Computed values

Formula, Symmetry, Theory, Polycrystalline longitudinal sound velocity [km/s], Aggregate shear-wave velocity VS [km/s], Debye temperature from elastic wave velocities [K]
VAlGaInAs4, "Pm, no. 6", PBEsol, 4.503, 2.259, 261.9